Calculated properties

compound & space group & case & theory & theoretical VBM–CBM gap [eV] \\
\hline
Pd2 Si2 Th1 & - & slab cut parallel to the (100) plane, with a thickness of about 10 Å & r2SCAN & 0.00 \\
B4 Ta2 Ti1 V1 & P2/m, No. 10 & - & PBE & 0.00 \\